Calculated properties

| crystal | space group | case | method | remark | net magnetization [μB/atom] | measured |
|---|---|---|---|---|---|---|
| TiIrO3 | R3 | - | PBE | - | 0.0 | - |
| Ag2MnSiO4 | P-3m1 | (0001)-plane biaxial strain: +4.5%, cell clamped out of plane | PBE+D3(BJ) | - | 0.3 | - |
| CoFe | R-3m | - | PBEsol | - | 2.1 | CoFe (ordered CsCl type, Pm-3m): saturation moment per atom 2.5 μB (298 K, atomically ordered, approximate value) |
| VW2MoS8 | P3m1 | at 2 gigapascals | PBE | - | 0.1 | - |
| La2FeAlO6 | R-3 | ε_biax = -1.5% in the (0001) plane | PBE | not the ground state | 0.5 | - |
| Sr3Fe2O5 | Immm | - | PBEsol | - | 0.5 | - |
| Cs2TlNiF6 | Fm-3m | - | LDA | - | 0.1 | - |
| Co6Pd | C2/m | (100)-plane biaxial strain: -3%, cell clamped out of plane | PBE | - | 1.4 | - |
| Pd2CoNiO4 | P2/m | uniaxial [001] strain of -4.5% | PBEsol | - | 0.1 | - |
| FeNi2Ge | P4/mmm | ε_biax = +2% in the (001) plane | LDA | not the ground state | 0.6 | - |
| BaSrCoNiO5 | Pmmm | - | PBE | - | 0.5 | - |
| Cs2TlVF6 | Fm-3m | - | PBEsol | - | 0.2 | - |